[a mean-field microkinetic model on optB88-vdW//rev-vdW-DF2 (worse than guessing on published processes)] Rh thermal ALD on Rh(111) with Rh(C2H4)2(acac) as precursor and NH3 as co-reactant, doses: 10 Pa for 2 s then 100 Pa for 10 s, with 5 s purges, acac: acetylacetonate (remark: this model missed its lab check; the model has no sink for the precursor's carbon, so any that stays limits growth; saturation is unsure, as dense layers rebuild the surface; no growth of Rh, with solid C favoured; that may be false, as this functional puts deposition too far uphill): net areal density of Rh atoms added per cycle at 200 °C = 0.00 atoms/nm²
[a mean-field microkinetic model on optB88-vdW//rev-vdW-DF2 (worse than guessing on published processes)] thermal ALD of RhSi on Si-terminated MnP-type RhSi(011) (axes b < a < c) from Rh(C2H4)2Cp, then SiHCl3, then H2, doses: 10 Pa for 2 s then 100 Pa for 10 s then 100 Pa for 10 s, with 5 s purges (remark: this model missed its lab check; the model has no sink for the precursor's carbon, so any that stays limits growth; some by-products' volatility is assumed; self-limited growth, off the film's composition): net areal density of Rh atoms added per cycle at 400 °C = 2.8 atoms/nm², net areal density of Si atoms added per cycle at 400 °C = 1.4 atoms/nm²